crystal & space group & system & functional & binding energy (positive if they attract) (v_O(+2) + v_O(+2) → v_O–v_O(+4)) [eV] & binding energy (positive if they attract) (v_O(+1) + v_O(+2) → v_O–v_O(+3)) [eV] & binding energy (positive if they attract) (v_O(+1) + v_O(+1) → v_O–v_O(+2)) [eV] & binding energy (positive if they attract) (v_O(0) + v_O(+1) → v_O–v_O(+1)) [eV] & binding energy (positive if they attract) (v_O(0) + v_O(0) → v_O–v_O(0)) [eV] & binding energy (positive if they attract) (v_O(-1) + v_O(0) → v_O–v_O(-1)) [eV] \\
\hline
monoclinic hafnium oxide & P2$_1$/c & V$_{O}$–V$_{O}$ center & HSE & -0.88 & -0.40 & -0.23 & 0.17 & 0.07 & 0.48 \\